1. an interstitial O2 molecule in amorphous In-Zn oxide (In:Zn = 1:1), charge -2, as a peroxide ion, with O bonded to Zn at 2.10 Å, In at 2.24 Å, Zn at 2.37 Å, and O bonded to Zn at 2.08 Å, In at 2.28 Å, Zn at 2.30 Å: r2SCAN meta-GGA (remark: a learned potential made the glass; in a larger cell the conduction band may take its electrons) interatomic distance in the O–O bond 1.489 Å, highest harmonic frequency from a partial Hessian of the defect atoms only 824 cm-1, mean atoms-in-molecules (AIM) charge of that oxygen -0.72 e
2. low-density amorphous InGaZnO$_4$ (mass density 5.24 g/cm³) containing an O_i defect, charge 0, as a peroxide ion, with O bonded to Ga at 1.87 Å, Zn at 2.11 Å, and O bonded to Ga at 1.91 Å, In at 2.54 Å: r2SCAN meta-GGA (remark: a learned potential made the glass) interatomic distance in the O–O bond 1.475 Å, highest harmonic frequency from a partial Hessian of the defect atoms only 904 cm-1, mean atoms-in-molecules (AIM) charge of that oxygen -0.70 e
3. O interstitial defect in amorphous Ga$_2$O$_3$, charge 0, as a peroxide ion, with O bonded to Ga at 1.92 Å, Ga at 2.08 Å, and O bonded to Ga at 1.89 Å, Ga at 2.10 Å: r2SCAN meta-GGA (remark: a learned potential made the glass) interatomic distance in the O–O bond 1.447 Å, highest harmonic frequency from a partial Hessian of the defect atoms only 948 cm-1, mean atoms-in-molecules (AIM) charge of that oxygen -0.70 e
4. interstitial O$_2$ molecule in a-InGaO with In:Ga = 3:1, charge -2, as a peroxide ion, with O bonded to In at 2.25 Å, In at 2.27 Å, In at 2.49 Å, and O bonded to In at 2.21 Å, In at 2.27 Å, In at 2.34 Å: r2SCAN meta-GGA (remark: a learned potential made the glass) interatomic distance in the O–O bond 1.532 Å, highest harmonic frequency from a partial Hessian of the defect atoms only 818 cm-1, mean atoms-in-molecules (AIM) charge of that oxygen -0.73 e
5. O interstitial in amorphous Ga-Zn-O (Ga:Zn = 2:1), charge 0, as a peroxide ion, with O bonded to Ga at 2.04 Å, Ga at 2.21 Å, and O bonded to Zn at 1.94 Å, Ga at 2.03 Å: r2SCAN meta-GGA (remark: a learned potential made the glass) interatomic distance in the O–O bond 1.486 Å, highest harmonic frequency from a partial Hessian of the defect atoms only 883 cm-1, mean atoms-in-molecules (AIM) charge of that oxygen -0.72 e
6. O$_2$ molecule at an interstitial site in amorphous InGaZnO with an In:Ga:Zn ratio of 4:2:3, charge -2, as a peroxide ion, with O bonded to Zn at 2.03 Å, In at 2.24 Å, In at 2.50 Å, and O bonded to In at 2.19 Å, In at 2.47 Å: r2SCAN meta-GGA (remark: a learned potential made the glass; in a larger cell the conduction band may take its electrons) interatomic distance in the O–O bond 1.466 Å, highest harmonic frequency from a partial Hessian of the defect atoms only 907 cm-1, mean atoms-in-molecules (AIM) charge of that oxygen -0.72 e
7. O$_2$ molecule at an interstitial site in amorphous InGaZnO with an In:Ga:Zn ratio of 2:1:2, charge 0, as a triplet O2 molecule, with O bonded to no metal, and O bonded to Zn at 2.32 Å: r2SCAN meta-GGA (remark: a learned potential made the glass) interatomic distance in the O–O bond 1.218 Å, highest harmonic frequency from a partial Hessian of the defect atoms only 1464 cm-1, mean atoms-in-molecules (AIM) charge of that oxygen -0.11 e